Calculated properties

At the ωB97X-D3(BJ) level, the gas-phase abstraction pathway from HfI<sub>4</sub> + GeH<sub>3</sub> to HfI<sub>3</sub> + GeH<sub>3</sub>I shows a transition-state entropy at 298 K and 1 bar (relative to the separated reactants, doublet path) of -151.0 J/(mol K) and a zero-point contribution to the transition-state enthalpy (relative to the separated reactants, doublet path) of 10.4 kJ/mol.
At the rev-vdW-DF2 level, the band of the O-H stretch of OH bonded to Si (2 modes per cell) at the reacting site after the step O-Hf(C5H5)2Cl* + H2O → O-Hf(C5H5)2(OH)* + HCl (earlier: HfCp2Cl2 binds at O-H and loses Cl as HCl) on hydroxylated (101) face of α-cristobalite SiO<sub>2</sub> with 4.9 OH nm⁻² present as single silanols (slab model with a cell area of 1.6 nm²) (remark: the product may have lower forms) shows a mean length of the stretching bonds of 0.972 Å.
According to G0W0@ωB97X-D3(BJ)//ωB97X-D3(BJ), gaseous 2-C4F6 (name: hexafluoro-2-butyne) has a binding energy of occupied level 1 (counted from the highest, with levels of like energy grouped) of 12.8 eV, a binding energy of occupied level 2 (counted from the highest, with levels of like energy grouped) of 15.6 eV, a binding energy of occupied level 3 (counted from the highest, with levels of like energy grouped) of 15.9 eV, a binding energy of occupied level 4 (counted from the highest, with levels of like energy grouped) of 16.2 eV, a binding energy of occupied level 5 (counted from the highest, with levels of like energy grouped) of 16.6 eV and a binding energy of occupied level 6 (counted from the highest, with levels of like energy grouped) of 17.6 eV.
According to harmonic transition-state theory on optB88-vdW//rev-vdW-DF2, the reaction Ir(CH2CHCHCH2)(Cp)* → Ir(cyclo[CCHCHCHCH])(CH2CHCHCH2)* + H* on Ir(111) precovered with 1.9 (Cp) per nm² (periodic surface cell of 1.61 square nanometres) (remark: the same calculation in rev-vdW-DF2 missed its lab check on clean surfaces' barriers; the layer has a lower arrangement that the search missed; any barrier to entering the layer is left out; may be too fast, as any rise to the separated fragments isn't counted) has a log10 of the reaction probability per collision from the gas (300 °C, if the layer doesn't block it) of 0.0.
According to RPBE on r2SCAN geometries, cadmium diffusion via vacancies in TaC in No. 225 (substitutional on the C site, paired with a C vacancy, chemical potentials limited by the elemental phases or spontaneous vacancy formation, competing compounds neglected) (remark: the same calculation in r2SCAN missed its lab check; diffusion in real samples may be far faster) has an activation energy of diffusion with equilibrium vacancies (Ta-rich) of 2.80 eV and an activation energy of diffusion with equilibrium vacancies (C-rich) of 3.22 eV.
At the HSE06 ΔSCF on r2SCAN+rVV10 geometries level, an In atom (in C2H6In; bonded to 2 C, and to 2 Ge of the surface) of the adsorbed product of the step InMe3 → InMe2* + Me* on adsorbate-free Ge(100) with buckled Ge-Ge dimers in a p(2×2) arrangement (adsorbed at an areal density of 0.78/nm²) (remark: not checked against measurements; the product may have lower forms) shows a core-level In 3d5/2 binding-energy shift (relative to In bonded to 3 C in gaseous InMe3) of -1.95 eV.
According to HSE06 on r2SCAN geometries, a Zn atom (bonded to 5 O; 3.39 Å from the defect) at an O vacancy (charge +2; the missing O was bonded to 1 In and 2 Zn; nearest metals Zn at 2.0 Å, In at 2.2 Å, Zn at 2.4 Å, Ga at 2.7 Å and Ga at 2.7 Å) in InGaZnO<sub>4</sub> in the amorphous phase (remark: such values missed their lab check; a learned potential made the glass) has a quadrupole coupling C_Q of ⁶⁷Zn of 19.9 MHz.
At the r2SCAN level, an O vacancy in a stack of amorphous Al2O3 between TiN(001) electrodes (7.1 Å from the electrode's outer plane at interface 1, in the amorphous Al2O3, at a site bonded to 3 Al, 8.6×10¹³ per cm²) (remark: one site in one model; includes a wider rearrangement of the stack; not checked against measurements) shows a scavenging energy to move this site's O into the electrode (negative if favourable) (on an inner site of the electrode's N, which is pushed towards the interface or into it) of 4.85 eV.
At the rev-vdW-DF2 level, an ordered monolayer of the carboxylic acid C12H25NO2 (R-COOH → RCOO* + ½ H2, R = 11-aminoundecyl) on adsorbate-free Ta(110) surface (packing density 5.21 molecules/nm², 2 per supercell) (remark: not checked against measurements) shows a work function of the uncoated surface of 5.02 eV.
At the r2SCAN level, a substitutional nitrogen impurity at the phosphorus site neighboring a substitutional oxygen impurity at the phosphorus site (N<sub>P</sub>–O<sub>P</sub>) in GaP (charge 0, Cs symmetry, local vibrational mode: the 5th highest of 5) shows a harmonic wavenumber of 423 cm-1 and a harmonic wavenumber (¹⁸O in place of ¹⁶O at the defect's O) of 404 cm-1.
According to HSE06, a substitutional barium impurity at the hafnium site neighboring a substitutional niobium impurity at the hafnium site (Ba<sub>Hf</sub>–Nb<sub>Hf</sub>) in monoclinic HfO<sub>2</sub> (ground-state configuration in each charge state) (remark: not checked against measurements) has a lowest principal value of the elastic dipole (positive if it expands the crystal) (charge -1, Fermi level at the valence band top) of 13.4 eV, a middle principal value of the elastic dipole (positive if it expands the crystal) (charge -1, Fermi level at the valence band top) of 23.0 eV and a highest principal value of the elastic dipole (positive if it expands the crystal) (charge -1, Fermi level at the valence band top) of 31.1 eV.
At the PBEsol ΔSCF on HSE06 geometries level, a Ga atom (bonded to 3 N at 1.93 to 1.94 Å; 2.0 Å from the defect's centre; 3.6 Å into the GaN from the interface at the Ga face (0001) of GaN) at an N vacancy (charge +1; 4.2 Å into the GaN from the interface at the Ga face (0001) of GaN) in a stack of pseudomorphic Al0.25Ga0.75N on GaN(0001) (remark: atoms' shifts narrowly missed their lab check; one small model of the interface; the alloy is an ordered stand-in) shows a core-level Ga 2p binding-energy shift (relative to the mean line inside the GaN without the defect) of 0.52 eV, an initial-state part of the Ga 2p shift (relative to the mean line inside the GaN without the defect) of 0.93 eV and a final-state (screening) part of the Ga 2p shift (relative to the mean line inside the GaN without the defect) of -0.41 eV.
At the HSE06 level, a substitutional manganese impurity at the gallium site neighboring a gallium vacancy (Mn<sub>Ga</sub>–V<sub>Ga</sub>) in GaN (charge 0, spin 5/2, about Cs symmetry, nucleus: N with 3 Ga at 1.92 to 1.93 Å, 3.86 Å from the atom with the most spin, mean of 2 alike) (remark: may be spin-contaminated) shows an isotropic ¹⁴N hyperfine coupling a of 7.31 MHz, an axial ¹⁴N hyperfine coupling b (A∥ = a + 2b) of 7.60 MHz, a quadrupole coupling eQVzz/h of ¹⁴N of 4.18 MHz, a field-gradient asymmetry η of 0.05, a net spin on the atom (in its Voronoi cell) of 0.841 electrons and a net s spin on the atom (in its PAW sphere) of 0.023 electrons.
According to binary-encounter-Bethe (BEB) theory on G0W0 levels//ωB97X-D3(BJ), gaseous CoH(chd) (name: (1,3-cyclohexadiene)hydridocobalt) (remark: not checked against measurements) has a total electron-impact ionization cross section at 50 eV of 18.2 Å², a total electron-impact ionization cross section at 70 eV of 19.5 Å², a total electron-impact ionization cross section at 100 eV of 19.3 Å², a total electron-impact ionization cross section at 200 eV of 15.9 Å², a total electron-impact ionization cross section at 500 eV of 9.80 Å² and a total electron-impact ionization cross section at 1000 eV of 6.08 Å².
According to ωB97X-D3(BJ), the gas-phase reaction Si(CH3)3(OCH3) + SiCl(OSiH3)3 → SiCl(CH3)3 + Si(OCH3)(OSiH3)3 (second reactant: a molecular model of a chloride; surface modeled: silica) has a reaction entropy at 298 K and 1 bar of -5.0 J/(mol K) and a zero-point contribution to the reaction enthalpy of 1.4 kJ/mol.
According to PBEsol ΔSCF on r2SCAN+rVV10 geometries, an O atom (in O2; bonded to O, and to Si of the surface) of reacted O2 (split into O (on N) and O (on Si)) on F- and NH-terminated amorphous Si<sub>3</sub>N<sub>4</sub> (4.3 and 4.3 per nm², respectively) (adsorbed at an areal density of 0.86/nm²) (remark: not checked against measurements; one small patch, and a learned potential made the glass; the surface is metastable, as it has a lower form; other products may be lower; less sure, as electrons probably drifted into a level that the hole pulls down) has a core-level O 1s binding-energy shift (relative to O bonded to 2 H in gaseous H2O) of -3.62 eV.
At the r2SCAN+rVV10 level, the reaction SiHCl* → SiH* + Cl* (decomposition of an adsorbed fragment; the group's Cl moves to a surface Si atom that is two bonds from its site) bridging the two atoms of one dimer (Si and Si) on otherwise adsorbate-free Si<sub>0.5</sub>Ge<sub>0.5</sub>(001) 2×1 surface, epitaxially strained to Si (−2.0%) (2.36 nm² simulation cell) (remark: this method missed its lab check on barriers; may be too high, as neighbouring dimers tilt alike at a saddle; one random arrangement of the alloy) shows an activation barrier of 0.66 eV and a reverse barrier of 0.65 eV.
According to optB86b-vdW on r2SCAN geometries, Fe dissolved in Nb<sub>4</sub>N<sub>3</sub> in No. 139 (Δμ<sub>i</sub> ≤ 0 and vacancy E<sub>f</sub> ≥ 0 as the only bounds on the rich limits, no limits from other compounds) (remark: not checked against measurements) has an equilibrium activation energy of diffusion as an interstitial, from its most stable site (Nb-rich) of 3.77 eV and an equilibrium activation energy of diffusion as an interstitial, from its most stable site (N-rich) of 5.78 eV.
At the rev-vdW-DF2 level, the reaction SiBrI* → SiBr* + I* on Mo/Si-terminated tetragonal MoSi2(110) (remark: this method missed its lab check; no saddle, as the path falls straight to the products) shows an energy of the proposed path's top above the adsorbed reactant of 0.07 eV.
According to ωB97M-V/SMD//B3LYP-D4 with no outer waters, aqueous [SnI(H2O)5]⁺ (pentagonal pyramidal, singlet) (remark: a structure keeps a stray imaginary mode) has a Wiberg bond order from Sn to I of 0.79, a lowest Wiberg bond order from Sn to water of 0.15 and a highest Wiberg bond order from Sn to water of 0.22.
According to r2SCAN, a substitutional iridium impurity at the indium site (Ir<sub>In</sub>) in InN (remark: the spin is unsure) has a unpaired electrons (charge +3) of 1, a unpaired electrons (charge +2) of 0.0 and a local moment on the Ir atom (charge +3, in its PAW sphere) of 0.36 μB.
At the HSE06 level, a substitutional aluminum impurity at the hafnium site neighboring a substitutional nitrogen impurity at the oxygen site (Al<sub>Hf</sub>–N<sub>O</sub>) in ordered Hf<sub>0.5</sub>Zr<sub>0.5</sub>O<sub>2</sub> in No. 7 (polar orthorhombic phase, Hf and Zr in alternate (001) planes, charge -1, spin 1/2, on the O site with 2 Hf and 1 Zr at a mean 2.11 Å, about C1 symmetry, nucleus: Hf with 6 O at 2.02 to 2.32 Å and 1 N at 2.23 Å, 2.23 Å from the atom with the most spin) (remark: this charge is never the stable one; the isotropic part lacks core polarization) shows an isotropic ¹⁷⁷Hf hyperfine coupling a of -20.4 MHz and an axial ¹⁷⁷Hf hyperfine coupling b (A∥ = a + 2b) of -0.70 MHz.
According to optB88-vdW//rev-vdW-DF2, a Me-amd adlayer on the Al-terminated (10-11) surface of Ni<sub>2</sub>Al<sub>3</sub> (1.93 nm² cell, Me-amd: N,N'-dimethylacetamidinate) (remark: not checked against measurements; a forced packing, past saturation) has a mean formation energy per adsorbate (4.1 per nm², against CH4(g), NH3(g) and H2(g)) of 2.73 eV.
At the r2SCAN ΔSCF on r2SCAN+rVV10 geometries level, a surface O atom (bonded to 3 Zr, and to Hf of the adsorbate; 0.6 Å below the adsorbate-free surface's top heavy atom) beside intact adsorbed HfI4 on hydroxylated (-111) surface of monoclinic ZrO<sub>2</sub> with 4.5 bridging OH groups per nm² (adsorbed at an areal density of 0.75/nm²) (remark: its lab check passed, but had no case like this; a bond of the surface opens) shows a core-level O 1s binding energy (from the vacuum level of the adsorbate-free surface, calibrated to one measured line) of 534.93 eV, a core-level O 1s binding-energy shift (relative to the substrate's own line) of 0.27 eV, an initial-state part of the O 1s shift (relative to the substrate's own line) of 0.47 eV and a final-state (screening) part of the O 1s shift (relative to the substrate's own line) of -0.20 eV.
At the LDA level, rutile-structured TiO<sub>2</sub> with 2 gallium substituted for titanium and 1 missing oxygen atom per 8 formula units (lowest-energy configuration found, (101) film coherently strained to RuO<sub>2</sub>, space group P1) (remark: not checked against measurements; for one orientation of the dopants; the film keeps a shear from its dopants' order) shows a strain imposed on the film's plane through the basal lattice constant (positive if tensile) of -2.62 % and a strain imposed on the film's plane through lattice constant c (positive if tensile) of 4.46 %.
At the RPBE level, an ordered alloy with Mn on 1 of 8 Ga sites in GaAs in F-43m (neutral Ga7MnAs8 cell of symmetry F-43m, in tension along [111], other stresses relaxed) (remark: not checked against measurements; earlier instabilities weren't tested) shows an ideal tensile strength (first peak of the true stress) of 9.42 GPa, an engineering tensile strain at the peak stress of 15 % and a change in the ideal tensile strength from the pure host's of -1.5 %.
According to DD-PBE0 + transition-state theory with r2SCAN prefactors, interstitial hydrogen in amorphous indium tungsten zinc oxide (In:W:Zn = 3:1:2) (simulation cell of 155 atoms, sample ID 4) (remark: a learned potential made the glass; the activation energy is too high, to judge by measurements on In-Ga-Zn oxides) has a log10 of the defect's diffusivity in cm²/s (at 100 °C, Fermi level at the conduction band minimum, with trapping at charge -1) of -24.9, a log10 of the defect's diffusivity in cm²/s (at 200 °C, Fermi level at the conduction band minimum, with trapping at charge -1) of -20.1, a log10 of the defect's diffusivity in cm²/s (at 300 °C, Fermi level at the conduction band minimum, with trapping at charge -1) of -16.9 and a log10 of the defect's diffusivity in cm²/s (at 400 °C, Fermi level at the conduction band minimum, with trapping at charge -1) of -14.7.
According to HSE06 on r2SCAN geometries, an O vacancy with one H 2.3 Å away (charge 0; as H on metal; the missing O was bonded to 2 In and 1 Ga; the metals nearest to the vacant site are Ga at 1.7 Å, In at 1.8 Å, In at 2.5 Å, Ga at 2.9 Å and Zn at 3.1 Å) in amorphous oxide with a metal composition of In:Ga:Zn = 2:3:1 (remark: not checked against measurements; a learned potential made the glass; this form is never the stable one in HSE06) has a standard deviation of the whole ESR pattern from In, Ga and H hyperfine splittings of 150.5 mT, a standard deviation of the whole ESR pattern from In, Ga and H hyperfine splittings (without the nucleus that adds most) of 49.5 mT and a participation ratio of the spin (as a share of a cell of about 170 atoms) of 0.055.
According to r2SCAN, a Ga atom (bonded to 5 O; 3.87 Å from the defect) at an O vacancy holding two H (charge 0; as two H on metals; the missing O was bonded to 1 In and 2 Ga; nearest metals Ga at 2.0 Å, In at 2.0 Å, Ga at 2.4 Å, Ga at 3.0 Å and Ga at 3.2 Å) in amorphous ternary oxide containing indium and gallium in a mole ratio of 1 to 5 (remark: not checked against measurements; a learned potential made the glass; with the core hole its sign may differ) has an initial-state Ga 1s binding-energy shift (relative to its element's mean in the defect-free film) of -0.09 eV and an initial-state Ga 1s binding-energy shift (relative to the same atom without the defect) of 0.24 eV.
At the HSE06 level, an O atom (bonded to 2 Hf at 2.07 to 2.32 Å and 2 Zr at 2.10 to 2.28 Å; 2.5 Å from the defect's centre; 5.4 Å into the orthorhombic Hf0.5Zr0.5O2 from the interface) at an O vacancy (charge 0; 4.5 Å into the orthorhombic Hf0.5Zr0.5O2 from the interface) in a stack of orthorhombic Hf0.5Zr0.5O2(100) on amorphous SiO2 (remark: one small model of the interface; the alloy is an ordered stand-in) shows an intrinsic-atomic-orbital (IAO) charge of O (ground state) of -0.77 e.
According to rev-vdW-DF2, the elementary step SiH<sub>3</sub>CH<sub>3</sub>* → SiH<sub>2</sub>CH<sub>3</sub>* + H* on CoSi(100) (Co/Si termination, Si precoverage 13.7 nm⁻²) (periodic surface cell of 1.17 square nanometres) (remark: this method missed its lab check on clean surfaces' barriers) has an activation barrier from the adsorbed reactant of 0.61 eV, a reverse activation barrier from the separately adsorbed products of 1.61 eV and an energy of the transition state relative to the gas-phase reactant of 0.27 eV.
At the HSE06 (relaxed in HSE06) level, oxygen vacancy in amorphous In–Ga–Zn–O (In:Ga:Zn = 4:1:1) (simulation cell of 174 atoms, sample ID 5) (remark: a learned potential made the glass; not checked against measurements; a lower path may be missing) shows a long-range migration barrier from the deepest site (charge +2) of 1.46 eV.